| Formula | Symmetry | Functional | Result |
|---|---|---|---|
| rhombohedral Fe₃Pt | R3̄m | DFT (r2SCAN) | electric field gradient Vzz at Fe 2.35 ×10²¹ V/m²; electric field gradient asymmetry η at the iron nucleus 0.71 |
| tetragonal Cu₂HgO | I4₁/amd | DFT (r2SCAN) | hull distance 45 meV atom⁻¹; cohesive energy (E_coh) 3.11 eV per atom; D_calc 8.16 g/cm^3; energy of formation including the spin-orbit interaction -0.332 eV per atom |
| triclinic SrAgW₂O₈ | P1̄ | DFT (r2SCAN) | silver 4d occupation number per atom 9.4; mean energy of the filled silver 4d states measured from the valence band edge -3.20 eV; tungsten 5d occupation number per atom 3.1; mean energy of the filled tungsten 5d states measured from the valence band edge -4.79 eV; oxygen 2p occupation number per atom 4.9; mean energy of the filled oxygen 2p states measured from the valence band edge -3.19 eV |
| orthorhombic Fe₂Pt₃Cu₂ | Cmmm | DFT (r2SCAN) | magnetic moment 1.04 Bohr magnetons per atom |